First-principles data

With DFT (PBEsol), we obtain for monoclinic Na4Ti3OsO12 in Pc, No. 7 a volume of 10.9 Å³/atom.
Calculations on Chevrel phase InMo6Se8 in R-3, No. 148 with r2SCAN meta-GGA yield a volume of 21.7 Å³/atom.
With DFT (PBE), we obtain for V2MoB4 in Immm a volume of 8.9 Å³/atom.
Calculations on rhombohedral BaOsCl6 in R-3m, No. 166 with r2SCAN+rVV10 yield a volume of 25.2 Å³/atom.